{"compound": "iron cobaltite", "space_group": "P4122", "method": "r²SCAN+U", "site moments (Fe) [μB]": 3.98}
{"compound": "VMnSe3", "space_group": "P21/m", "method": "r²SCAN", "site moments (Mn) [μB]": 4.02, "site moments (V) [μB]": 1.80}
{"compound": "Co11Ce3B4", "space_group": "P6/mmm", "method": "r²SCAN", "site moments (B) [μB]": -0.03}